DFT results

Within HSE06 hybrid DFT, a nanosheet of indium(II) sulfide is found to have an electron affinity χ of 4.3 eV. MnCo (space group P-6m2) was studied in DFT-LDA, where its calculated energy gap equals 0.0 eV. Within SCAN, a nanosheet of ZrSnS2Se2 (both in-plane lattice constants changed by +3%) is found to have a calculated energy gap of 0.6 eV. Rb3HI2 (space group P4/mmm) was studied in PBE+D3(BJ), where its mean atomic volume equals 47 A^3/atom.